{"formula": "bare TiN(100) surface versus an amorphous Al2O3 surface with 7.2 OH per nm²", "case": "initial uptake of dicarbonyl(methylcyclopentadienyl)(nitrosyl)molybdenum after the inhibitor bis(dimethylamino)dimethylsilane (100 Pa; a full layer wherever it stays), precursor at 10 Pa", "xc": "transition-state theory on optB88-vdW//r²SCAN+rVV10 (no better than guessing on published processes)", "remark": "r2SCAN+rVV10 missed its lab check on sticking probabilities; first steps on ideal surfaces, not a film's selectivity; one patch of a glass that a learned potential made; the slab has a lower form; this approach missed its lab check on selectivity; uptake on TiN(100) is rough", "log10 of the uptake rate on TiN(100) over that on Al2O3 (150 °C)": 16.9}